Crystal; Symmetry; Case; Method; Remark; Result
wurtzite-stannite Cu2HgGeS4; -; Te_S center (site 2 of 3), sublattice concentration 1/16; DFT-PBEsol; -; theoretical highest occupied to lowest unoccupied eigenvalue gap 0.000 eV
K2Li2ThS4 (potassium lithium thorium sulfide); C2/m, no. 12; Ba_K center, sublattice concentration 1/8; hybrid DFT (HSE06); -; theoretical highest occupied to lowest unoccupied eigenvalue gap 0.000 eV
Mg3Nb6O11 (magnesium niobium oxide); P-3m1, no. 164; Zn_Mg center (4-fold site), sublattice concentration 1/6; PBEsol+U; -; theoretical highest occupied to lowest unoccupied eigenvalue gap 0.147 eV
Cu3AsS4; Pmn2_1, no. 31; N_S center (site 2 of 3), sublattice concentration 1/16; DFT (LDA); -; theoretical highest occupied to lowest unoccupied eigenvalue gap 0.000 eV
stannite-type Cu2ZnSnSe4; -; Zr_Cu center, sublattice concentration 1/10; BLYP; -; theoretical highest occupied to lowest unoccupied eigenvalue gap 0.000 eV
TiSn3S6Se2; P-3m1, no. 164; neutral V_S center (site 3 of 3), 36-atom host supercell; DD-RSH-CAM; -; "theoretical highest occupied to lowest unoccupied eigenvalue gap 0.479 eV; total magnetic moment per cell 2 Bohr magnetons; maximum site-projected spin moment 0.564 Bohr magnetons"
Cd4HgSeTe4; I-4; As substituting for Te, 1 in 12; DFT (LDA); -; theoretical highest occupied to lowest unoccupied eigenvalue gap 0.000 eV
Ca2FeSbO6; P2_1/c, no. 14; neutral V_Ca center, 40-atom host supercell; DD-RSH-CAM; not the ground state; "theoretical highest occupied to lowest unoccupied eigenvalue gap 1.715 eV; total magnetic moment per cell 18 Bohr magnetons; maximum site-projected spin moment 4.380 Bohr magnetons"
Si2Te; -; neutral Si vacancy (next to 2 Si and 2 Te) in a sheet, 24-atom cell; DFT-PBEsol; -; theoretical highest occupied to lowest unoccupied eigenvalue gap 0.000 eV
Nb3Ni5Sb5 (niobium nickel antimonide); C2, no. 5; Mn_Nb center (site 1 of 2), sublattice concentration 1/6; DD-r2SCANH; doubtful: the moment doesn't fit the electron count, so bands are partly filled on this k-mesh; "theoretical highest occupied to lowest unoccupied eigenvalue gap 0.000 eV; total magnetic moment per cell 3 Bohr magnetons; maximum site-projected spin moment 3.970 Bohr magnetons"
Sn5Ge3Si4; P3m1, no. 156; neutral V_Si center (site 1 of 4), 36-atom host supercell; vdW-DF2; -; theoretical highest occupied to lowest unoccupied eigenvalue gap 0.000 eV
beta-As2Te3; R-3m; Si substituting for Te (3-fold site), 1 in 21; hybrid DFT (HSE06); -; theoretical highest occupied to lowest unoccupied eigenvalue gap 0.175 eV